DFT results

HSE06 run on regular near-interface C-C bond in SiO2/polar-face 4H-SiC (model 4), 1.1 Å into the 4H-SiC from interface 1, the Si face, (0001), of 4H-SiC against SiO2, total charge 0, reaction: C-C + H2 → C-H + H-C (remark: one path at one site in one model; not checked against measurements) finished: activation energy of the forward reaction = 3.63 eV, energy of the transition state relative to the final state = 3.58 eV, energy of reaction (final minus initial state) = 0.05 eV
RPBE run on three-coordinated Si defect (2 × Si, 1 × O neighbors) near the interface of Si(001) with SiO2, 1.2 Å into the Si from interface 1, total charge 0, reaction: Si-H + H′2 → Si-H′ + HH′ (remark: one path at one site in one model; the same calculation in HSE06 missed its lab check) finished: activation energy of the forward reaction = 2.15 eV, energy of the transition state relative to the final state = 1.34 eV, energy of reaction (final minus initial state) = 0.81 eV